DFT results

tungsten molybdenum nitride (W32Mo2N35) (space group Cmmm, no. 65) / DFT (r2SCAN) / calculated band gap 0.00 eV